Calculated properties

Calculations on Ag₃AuHg₂O₈ (P1̄, no. 2) with DFT (r2SCAN) yield an average distance from Au to its 4 nearest neighbors of 1.993 Å.
With hybrid DFT (HSE06), we obtain for AgAu3O6 (P1) an average distance from Au to its 4 nearest neighbors of 1.999 Å.